Calculated properties

a mean-field microkinetic model on optB88-vdW//rev-vdW-DF2 (worse than guessing on published processes) predicts that thermal ALD of molybdenum films on Mo(111) from MoO₂Br₂, with H₂O as the second reactant (doses: 10 Pa for 2 s then 100 Pa for 10 s, with 5 s purges) (remark: this model missed its lab check; a real surface may go on oxidising; saturation is unsure, as dense layers rebuild the surface; no growth of Mo, with solid MoO2 favoured; that may be false, as this functional puts deposition too far uphill) has a net per-cycle Mo growth at 100 °C of 0.00 atoms/nm², a net per-cycle Mo growth at 200 °C of 0.00 atoms/nm², a net per-cycle Mo growth at 300 °C of 0.00 atoms/nm² and a net per-cycle Mo growth at 400 °C of 0.00 atoms/nm².

a mean-field microkinetic model on optB88-vdW//rev-vdW-DF2 (worse than guessing on published processes) predicts that thermal ALD of Mo₅Si₃ on Si-terminated Mo₅Si₃(110) using Mo(N(CH₃)₂)4 followed by SiH₄ and then H₂ (doses: 10 Pa for 2 s then 100 Pa for 10 s then 100 Pa for 10 s, with 5 s purges) (remark: this model missed its lab check; growth from the precursor alone may be false; the model has no sink for the precursor's carbon, so any that stays limits growth; self-limited growth, off the film's composition, with solid SiC favoured; the precursor alone deposits more if its residues can form a compound; growth that counts as self-limited may still rise with the dose) has a net per-cycle Mo growth at 300 °C of 0.81 atoms/nm², a net per-cycle Si growth at 300 °C of 1.6 atoms/nm², a net per-cycle Mo growth at 400 °C of 7.4 atoms/nm² and a net per-cycle Si growth at 400 °C of 15 atoms/nm².

a mean-field microkinetic model on r2SCAN+rVV10//rev-vdW-DF2 (worse than guessing on published processes) predicts that thermal ALD of MoSi₂ on Mo/Si-terminated tetragonal MoSi₂(110) from MoCl₄, then SiH₃CH₃ (doses: 10 Pa for 2 s then 100 Pa for 10 s, with 5 s purges) (remark: this model missed its lab check; saturation is unsure, as dense layers rebuild the surface; self-limited growth, with solid C favoured; the amount may depend on the film's assumed reach; the outcome rests on a by-product's vapour pressure, which is very unsure) has a net per-cycle Mo growth at 400 °C of 16 atoms/nm² and a net per-cycle Si growth at 400 °C of 33 atoms/nm².